Calculated properties

Formula; Symmetry; Functional; Remark; Enthalpy of formation [eV/atom]
Rh-Pt-In compound Rh2PtIn; I4/mmm; HSE06; doubtful: it includes the strain energy of another functional's geometry; -0.3